Calculated properties

rhombohedral BiCdO₃ (space group R3, no. 146) was studied in DFT (r2SCAN), where its shear modulus equals 47 GPa and its Young's modulus equals 126 GPa. trigonal Mg₂AsI₃Br₄ (space group P3̄, no. 147) was studied in r2SCAN with independent particles and HSE06's gap, at long wavelengths, where its long-wave birefringence by independent particles equals 0.137 and its long-wave refractive index by independent particles equals 1.94. tetragonal ZnGa₂GeN₄ (space group I4̄2m, no. 121) was studied in DFT (r2SCAN), where its energy of formation equals -0.5 eV/atom. Within DFT (r2SCAN), Rb3Sc(BO3)2 (space group Fd-3m) is found to have a bulk modulus of 52 GPa.